Computed values

## In₂ZnN (space group Cmcm), [100] axis strained uniaxially by +1.5%
r²SCAN results
density of states within about 0.2 eV of the Fermi level: 0.198 states/eV per atom
energy relative to the unstrained cell: 1.312 meV/atom
uniaxial stress, positive in tension: 1.824 GPa

## Fe4Ir2GaSn (space group P-4m2), on the lattice of Fe4Ir2GaGe
LAK results
density of states within about 0.2 eV of the Fermi level: 0.536 states/eV per atom
spin polarisation near the Fermi level: -42.35 %
largest spin moment on one atom: 3.086 μB

## MoCo (space group Pm3̄m)
r2SCAN+SOC results
remark: not the ground state
density of states within about 0.2 eV of the Fermi level: 0.781 states/eV per atom
largest spin moment on one atom: 1.793 μB
largest orbital moment on one atom, in size: 0.064 μB

## Cu₃BS₄ (space group I4̄2m)
r2SCAN+D3(BJ) results
density of states within about 0.2 eV of the Fermi level: 0.594 states/eV per atom

## ordered BaAg₂In₁.₅Ga₀.₅ (space group P4̄m2), [110] axis strained uniaxially by -1%
r²SCAN results
density of states within about 0.2 eV of the Fermi level: 0.640 states/eV per atom
energy relative to the unstrained cell: 0.182 meV/atom
uniaxial stress, positive in tension: -0.232 GPa

## Ca₃Ag₂In (space group P4/mmm)
LDA results
remark: doubtful
density of states within about 0.2 eV of the Fermi level: 0.654 states/eV per atom

## WIr (space group Cmmm), sheared by +1.5% between the [001] and [100] axes
PBEsol results
density of states within about 0.2 eV of the Fermi level: 0.717 states/eV per atom
mean Fermi velocity: 4.388 10⁵ m/s
energy relative to the unstrained cell: 1.870 meV/atom
shear stress: 2.672 GPa

## Mg₂RhAl₃ (space group R3̄m), under 10 GPa pressure
r²SCAN results
density of states within about 0.2 eV of the Fermi level: 0.287 states/eV per atom

## inverse perovskite Sc₃InN, under 6 GPa pressure
HSE06 results
density of states within about 0.2 eV of the Fermi level: 0.356 states/eV per atom

## CoPd₇ (space group Fm3̄m)
WC results
remark: doubtful: the cell isn't fully relaxed
density of states within about 0.2 eV of the Fermi level: 1.678 states/eV per atom
spin polarisation near the Fermi level: -47.33 %
largest spin moment on one atom: 2.213 μB

## Ga₂Al₂N₃P (space group Cm), [001] axis strained uniaxially by +2%
MS2 results
density of states within about 0.2 eV of the Fermi level: 0.034 states/eV per atom

## Ti₄FeAu₃ (space group P4/mmm), +1.5% biaxial (110) strain at constant perpendicular cell length
TM results
density of states within about 0.2 eV of the Fermi level: 1.148 states/eV per atom